Computed values

* Co2Cu5 [R-3m]: v2-sregTM density of states within about 0.4 eV of the Fermi level 0.495 states/eV per atom, spin polarisation near the Fermi level -38.81 %, largest spin moment on one atom 1.696 μB
* Cu3Na3P2S8 [P1]: LAK (remark: doubtful: it includes the strain energy of another functional's geometry) formation energy -0.77 eV/atom